Within PBEsol, the NiAg2Al5(11-20) surface (R3m, rhombohedral) (slab thickness = 4.3 Å) (remark: doubtful: the cells may differ in a second way, such as a distortion that only some of them made, so their differences needn't come from the stated change) is found to have a γ_surf of 1.20 J m-2.

Within PBEsol, the MnAl(101) surface (P4/mmm, tetragonal) (slab thickness = 8.5 Å) is found to have a γ_surf of 2.02 J m-2.

the MnCo5(101) surface (P4/mmm, tetragonal) (slab thickness = 4.7 Å) was studied in LDA (remark: doubtful: it includes the strain energy of another functional's geometry), where its γ_surf equals 3.77 J m-2.

the TaFe2Pt(100) surface (I-4m2, tetragonal) (slab thickness = 5.6 Å) was studied in MACE-MPA-0 (machine-learned potential), where its γ_surf equals 2.60 J m-2.

Within PBEsol, the WMo2Ge6(010) surface (Immm, orthorhombic) (slab thickness = 16.4 Å) is found to have a γ_surf of 1.77 J m-2.

Within SevenNet-l3i5 (machine-learned potential), the SrV3O8(100) surface (C2/m, monoclinic) (slab thickness = 4.3 Å) is found to have a γ_surf of 1.24 J m-2.

the Cr8Ru5(10-11) surface (R-3m, rhombohedral) (slab thickness = 7.9 Å) was studied in r²SCAN, where its γ_surf equals 3.12 J m-2.

Within LDA, the Pd4CuIn(100) surface (C2/m, monoclinic) (slab thickness = 12.5 Å) (remark: doubtful: it includes the strain energy of another functional's geometry) is found to have a γ_surf of 2.11 J m-2.